First-principles data

Within harmonic transition-state theory on r²SCAN+rVV10//rev-vdW-DF2, the reaction cyclo[C(CH)CCCHCH]* → CHC(C)CHCHC* on Al-terminated Ni2Al3(10-11) (remark: the same calculation in rev-vdW-DF2 missed its lab check on barriers; the saddle has no imaginary mode on a rigid slab; the barrier may be too low, as DFT didn't follow the whole path) is found to have a lg(k_fwd/s⁻¹) at 200 °C of 0.0, a lg(k_fwd/s⁻¹) at 300 °C of 2.3, a lg(k_fwd/s⁻¹) at 400 °C of 3.9 and a 300 °C reverse rate constant, log10(k/s⁻¹) of 4.1.
Substitutional In on the Ir site (InIr) in IrSi (iridium monosilicide) (Pnma, No. 62) was studied in RPBE on r²SCAN geometries (remark: not checked against measurements), where its dissolution energy of In with elemental bulk In and Ir as reference states equals 1.88 eV.
Within r2SCAN, the vacancy-B pair (VGa–BGa) in α-gallium mononitride (charge 0, C1 symmetry, local vibrational mode: the highest of 6) (remark: the ground state's spin is unsure) is found to have a harmonic vibrational frequency shift on substituting ¹⁰B for the defect's ¹¹B of 20.9 cm⁻¹ and a harmonic ¹⁴N → ¹⁵N isotope shift for an N atom 1.59 Å from the defect B atom of -4.7 cm⁻¹.
the gas-phase dissociation NbF5(py)⁺ → NbF4(py)⁺ + F (py: pyridine) was studied in ωB97M-V//ωB97X-D3(BJ) (remark: not checked against measurements), where its dissociation energy D_0 equals 1.99 eV.
boron substituting for carbon with added hydrogen close to the interface of SiO2 with the (0001) and (000-1) faces of 4H-SiC (6.4 Å into the 4H-SiC from interface 1, the Si face, (0001), of 4H-SiC against SiO2) was studied in HISS (remark: one site in one model; not checked against measurements), where its passivation energy (negative if exothermic) relative to molecular H2, for EF at the 4H-SiC mid-gap equals 0.48 eV.
anatase TiO2 co-doped with 1 Lu and 1 Ta on Ti sites per 16 formula units (lowest arrangement found, stress-free, space group Pm, the ideal anatase cell's axes a ≤ b) was studied in PBEsol (remark: not checked against measurements), where its lattice constant a equals 3.792 Å, its unit cell parameter b equals 3.802 Å, its c-axis length equals 9.695 Å, its formula-unit volume equals 34.95 Å³ and its largest absolute difference between a cell angle and 90° equals 0.1 degrees.
Within r²SCAN-D4//ωB97X-D3(BJ), gaseous Co(MeCp)(C4H6) (name: (butadiene)(methylcyclopentadienyl)cobalt) (remark: not checked against measurements; the double hybrid and the other functionals disagree; a ground state's spin is unsure) is found to have an AEA with rearrangement upon electron attachment of -0.02 eV.
a single cobalt adatom on Ru(0001) whose surface layer is a quarter Cr was studied in transition-state theory on RPBE with PBEsol's prefactor (remark: not checked against measurements; a lower route may have been missed; the added element's arrangement is assumed), where its rate constant k_hop(25 °C) per path, easiest direction equals 1.5e+06 s⁻¹, its rate constant k_hop(100 °C) per path, easiest direction equals 2.8e+07 s⁻¹, its rate constant k_hop(250 °C) per path, easiest direction equals 7.5e+08 s⁻¹ and its rate constant k_hop(400 °C) per path, easiest direction equals 4.7e+09 s⁻¹.
An ordered monolayer of the carboxylic acid C8H8O2 (R-COOH → RCOO* + ½ H2, R = benzyl) on clean Mo(110) (4.77 molecules per nm², 2 per cell) was studied in optB88-vdW on rev-vdW-DF2 geometries (remark: this kind of calculation missed its lab check; such changes were mostly too negative; noisy by about 0.05 eV; a carboxylate has bent over, and binds through its carbon too), where its overlayer-induced change in work function ΔW equals -0.65 eV.
Within HSE06, an O atom (bonded to 3 Hf at 2.03 to 2.17 Å; 5.2 Å from the defect's centre; 1.1 Å into the amorphous HfO2 from the SiO2/HfO2 interface nearest the channel's upper face) at an O vacancy (charge 0; 0.1 Å into the amorphous SiO2 from the SiO2/HfO2 interface nearest the channel's upper face) in a stack of (001) silicon with HfO2 over an interlayer of SiO2 (remark: one small model of the interface) is found to have a ground-state IAO charge of O of -0.78 e.
Al(dmap)(CH3) adsorbed on Al/Ni-terminated NiAl(110) precovered with 3.2 Al(CH3) per nm² (0.94 nm² cell, dmap: 1-dimethylamino-2-propoxide) was studied in rev-vdW-DF2, where its closest Al(ads)–Ni(surf) contact equals 2.40 Å, its shortest bond between an Al atom of the adsorbate and an Al atom of the surface equals 2.88 Å, its closest O(ads)–Al(surf) contact equals 1.95 Å, its Al–C bond length in the adsorbate equals 1.99 Å, its d(C–C) in the adsorbate equals 1.52 Å and its Al–O bond length in the adsorbate equals 1.87 Å.
The band of the C-C stretch of CH3 bonded to C (the 3rd highest in wavenumber of 3 such; 2 modes per cell) at the reacting site after the step O-H* + Mo(NtBu)2(NMe2)2 → O-Mo(NtBu)2(NMe2)* + HNMe2 on α-cristobalite SiO2(101) with 4.9 single silanols per nm² (1.6 nm² cell) was studied in r²SCAN+rVV10 (remark: such values missed their lab check in r2SCAN+rVV10; the product may have lower forms), where its mean harmonic wavenumber weighted by IR intensity equals 813 cm⁻¹ and its harmonic wavenumber with deuterium substituted for hydrogen equals 704 cm⁻¹.
Within DD-PBE0 on HSE06 geometries, the Cr-Au pair (Cr_i–Au_Si) in diamond cubic elemental silicon (Fd-3m, No. 227) (charge +1, spin 1, about C3v symmetry, nucleus: Si with 3 Si at 2.33 Å and 1 Au at 2.36 Å, 4.95 Å from the atom with the most spin) (remark: may be spin-contaminated) is found to have a ∫(ρ↑ − ρ↓) dV over the atom's Voronoi cell of -0.158 electrons.
An O atom (neighbours Ga at 1.88 Å (which has 4 O), Zn at 2.07 Å (4 O), In at 2.10 Å (4 O), Zn at 2.49 Å (5 O); 2.48 Å from the defect) at an O vacancy (charge +2; the missing O was bonded to 1 In, 1 Ga and 2 Zn; nearest metals In at 2.2 Å, Zn at 2.3 Å, Ga at 2.5 Å, Zn at 2.6 Å and In at 3.6 Å) in non-crystalline In–Ga–Zn oxide with [In]:[Ga]:[Zn] = 3:2:1 was studied in r²SCAN with half a core hole (remark: such values missed their lab check; a learned potential made the glass; includes a lasting rearrangement of the glass), where its oxygen K-edge absorption threshold shift ΔE relative to the same atom in the absence of the defect equals -0.49 eV and its O K-edge XAS spectral centroid relative to that of the same atom in the absence of the defect equals -0.46 eV.
A Zn atom (with a share of the trapped electrons; neighbours O at 1.98 and 1.98 Å; H at 1.94 Å; nearest metal Ga at 2.49 Å; 1.23 Å from the defect) at an O vacancy holding one H (charge -1; as H on metal; the missing O was bonded to 1 Ga and 2 Zn; nearest metals Zn at 1.2 Å, Zn at 1.8 Å, Ga at 1.9 Å, Zn at 3.3 Å and Ga at 3.8 Å) in low-density a-InGaZnO4 (ρ = 5.53 g/cm³) was studied in LAK ΔSCF on r²SCAN geometries (remark: not checked against measurements; a learned potential made the glass; it may ionize in a larger cell; metals trap two of the electrons, and in HSE06 such forms are almost never as stable as charge +1; without the cell's charged background, about 0.2 eV higher per unit of positive charge), where its Zn 2p chemical shift in binding energy, referenced to the average of all Zn sites in the defect-free film equals -0.33 eV.
Within ωB97M-V//r²SCAN+rVV10, the reaction Mn(PEt3)* + 2 Cl* → Mn vacancy + MnCl2(PEt3)(g) at a top Mn atom (originally bonded to 5 Cl) on (10-14) surface of MnCl2 (1.58 nm² cell) (remark: not checked against measurements) is found to have a desorption energy (E_des) of the etch product of 3.31 eV.
Within r2SCAN, Sc migration by the vacancy mechanism in CaF2 (Fm-3m) (path: the lowest for long-range travel, on Ca's site, paired with a vacancy of Ca, charge -1) (remark: a rival form or path lies close; not checked against measurements) is found to have a migration barrier at a hydrostatic volumetric strain of -1.5% of 2.431 eV, a migration barrier at a hydrostatic volumetric strain of +1.5% of 2.092 eV, a lowest migration barrier over all orientations under -2% biaxial strain in the (001) plane of 2.469 eV, a lowest migration barrier over all orientations under +2% biaxial strain in the (001) plane of 1.904 eV, an Em under [110] uniaxial stress at -1% strain (most favourable orientation) of 2.241 eV and an Em under [110] uniaxial stress at +1% strain (most favourable orientation) of 2.190 eV.
Within PBEsol, 4-atom Sn cluster on a free-standing MoS2 monolayer with 1/16 of the top-layer S atoms removed (lowest form found, unreacted with the surface) (remark: the same calculation in r2SCAN+rVV10 missed its lab check; the program warned about an electronic state; the flat form isn't level) is found to have an Eb/n relative to isolated gas-phase atoms (positive = bound) of 3.16 eV.
A Ga atom (bonded to 4 O; 2.89 Å from the defect) at an O vacancy holding one H (charge +1; as H on metal; the missing O was bonded to 1 Ga and 2 Zn; nearest metals Zn at 1.7 Å, Zn at 1.8 Å, Ga at 2.9 Å, Zn at 3.0 Å and Zn at 3.5 Å) in amorphous oxide of Ga and Zn in the atomic ratio 1:5 was studied in LAK on r²SCAN geometries (remark: such values missed their lab check; a learned potential made the glass), where its C_Q(⁷¹Ga) equals -13.6 MHz.
One Cl2 molecule in TiSi2O6 in non-crystalline form was studied in transition-state theory on PBE0-D3(BJ) on r²SCAN+rVV10 geometries (remark: not checked against measurements; a learned potential made the glass; for the intact gas, which may also react with the glass; uncertain by an order of magnitude or more; a real film may be far more permeable; in some cells counted from a lower form of the glass, or a lower path may be missing), where its log10 of the permeation coefficient in mol/(m·s·Pa) (low-pressure limit, 200 °C, median of 5 cells) equals -37.1, its log10 of the permeation coefficient in mol/(m·s·Pa) (low-pressure limit, 400 °C, median of 5 cells) equals -30.9 and its log10 of the permeation coefficient in mol/(m·s·Pa) (low-pressure limit, 900 °C, median of 5 cells) equals -24.5.
the reaction TiCl4* → TiCl3* + Cl* on Si-terminated C54-TiSi2(111) precovered with 5.9 I per nm² (1.36 nm² cell) was studied in rev-vdW-DF2 (remark: this method missed its lab check on clean surfaces' barriers; the layer has a lower arrangement that the search missed; only an estimate, as no saddle converged), where its activation barrier relative to the adsorbed reactant equals 0.54 eV.
Within LDA, the polar Pca2₁ phase of Hf0.5Zr0.5O2 with 3.12 cat.% Sr and compensating vacancies on 1.56% of O sites ((001) film at -1% biaxial strain, one quasi-random Zr16Hf15SrO63 cell, uniform polarization reversal through the tetragonal structure) (remark: the same calculation in r2SCAN+rVV10 missed its lab check; real films switch at far lower fields) is found to have a forward-switching intrinsic Ec, from the steepest gradient of the energy–polarization path of 9.8 MV/cm and an intrinsic Ec from the steepest slope of the path (backward) of 6.1 MV/cm.
Within r2SCAN, cubic SrTiO3 (Pm-3m) with Ge on 12.5% of the Ti sites (2.1×10²¹ cm⁻³) (periodic array of neutral dopants, at the undoped r2SCAN lattice, no spin-orbit coupling) (remark: not checked against measurements) is found to have a ΔE of the lowest split CBM level (doped minus undoped) of -26.558 eV, a spectral weight (split conduction band edge, lowest level) of 8 %, a conduction band edge shift ΔEc on doping (second-lowest split level) of 0.059 eV, a spectral weight of the second-lowest level formed by splitting of the conduction band edge Ec of 67 %, a doping-induced conduction band edge shift ΔEc for the third split level from the bottom of 0.447 eV and a spectral weight of the third-lowest component of the split conduction band edge of 22 %.
Within r2SCAN, interstitial O at the core of the 90° Shockley partial dislocation with Ga core atoms in GaAs (gallium monoarsenide) (F-43m, No. 216) (Burgers vector 1/6⟨112⟩, line along ⟨110⟩, glide plane (111), core structure: glide set, with the double-period reconstruction, one defect per 16.0 Å of line) (remark: not checked against measurements; includes the potential of a charged line, which depends on the cell) is found to have an ε(+2/0) − E_VBM,bulk at the core of 0.52 eV.
The Ga interstitial (Ga_i) in rhombohedral lanthanum aluminium oxide (in the lowest form on its migration path) was studied in PBEsol (remark: rough, as the host's stress is far from linear; a rival form or path lies close; not checked against measurements), where its minimum principal component of the elastic dipole tensor, charge state +3, Fermi level at the valence band maximum (positive for expansion) equals 17.6 eV, its middle eigenvalue of the elastic dipole tensor, charge state +3, EF at the valence band maximum (positive for lattice expansion) equals 20.9 eV and its highest principal component of the elastic dipole tensor, P_max (charge state +3, Fermi level at the valence band maximum, positive for expansion of the host) equals 39.5 eV.
the V_GaH_3 complex near the Al2O3/GaN(0001) interface (0.8 Å into the GaN from interface 1, the Ga face, (0001), of GaN against Al2O3) was studied in r2SCAN (remark: one site in one model; the defect moves or rebonds away from this site; includes a wider rearrangement of the stack; not checked against measurements), where its binding energy (positive if bound) relative to 3 separate atoms of interstitial H 5.1 Å into the GaN (Fermi level at the VBM of GaN) equals 3.06 eV.
the overall reaction Pt(PF3)4 (g) + 2O2 (g) → Pt (s) + 4POF3 (g) was studied in r²SCAN+rVV10//rev-vdW-DF2 (remark: this method missed its lab check, putting depositions too far uphill), where its electronic reaction energy ΔEr equals -10.00 eV, its Gibbs free energy of reaction at 200 °C and 1 bar partial pressure of each gas equals -10.48 eV, its Gibbs free energy of reaction at 300 °C and 1 bar partial pressure of each gas equals -10.58 eV and its Gibbs free energy of reaction at 400 °C and 1 bar partial pressure of each gas equals -10.67 eV.
Within HSE06, substitutional N on the S site (NS) in galena (lead monosulfide) (Fm-3m, No. 225) (with the pure elements as reservoirs) (remark: not checked against measurements) is found to have a defect formation enthalpy with the Fermi energy at midgap of 3.41 eV, a defect charge state q (EF at midgap) of -1 e and a formation energy at the VBM for charge state -1 of 3.82 eV.
Within HSE06 on r²SCAN+rVV10 geometries, Gd-doped tetragonal (P42/nmc) ZrO2 with Gd on 12.5% of cation sites and compensating vacancies on 3.12% of O sites (clamped to the polar phase's (001) plane at 0% biaxial strain, in its own lowest orientation, one quasi-random Zr28Gd4O62 cell) (remark: not checked against measurements; the tetragonal cell is distorted, and is tetragonal only on average; 4f levels left out) is found to have a calculated band gap (counting any defect levels) of 5.48 eV.
A Zn atom (bonded to 4 O; 2.39 Å from the defect) (the lower in coupling of 2 such) at interstitial H (charge -1; as a hydroxyl; nearest metals Zn at 2.4 Å, Zn at 2.4 Å, Zn at 2.5 Å, In at 2.5 Å and In at 3.1 Å) in amorphous In-Zn oxide (In:Zn = 5:1) was studied in LAK on r²SCAN geometries (remark: such values missed their lab check; a learned potential made the glass; metals trap two of the electrons, and in HSE06 such forms are almost never as stable as charge +1; includes a lasting rearrangement of the glass), where its ⁶⁷Zn quadrupole coupling C_Q (eQV_zz/h) equals -18.4 MHz.
a Si dangling bond back-bonded to three Si atoms near the HfO2/Si(001) interface (0.7 Å into the Si from interface 2, the lower (001) face of Si against HfO2, total charge 0, reaction: Si• + H2 → Si-H + H) was studied in LC-ωPBE (remark: one path at one site in one model; the bonds that change differ from those named; the same calculation in HSE06 missed its lab check), where its energy of the separated products relative to the separated reactants equals 0.94 eV.
wurtzite Zn0.67Mg0.33O with La on 4.17% of the cation sites and compensating vacancies on 2.08% of the cation sites (stress-free, one quasi-random Zn29Mg16La2O48 cell) was studied in r2SCAN (remark: the same calculation in r2SCAN+rVV10 missed its lab check), where its in-plane optical dielectric constant (perpendicular to c) equals 3.63 and its extraordinary component of the high-frequency dielectric tensor, E ∥ c equals 3.70.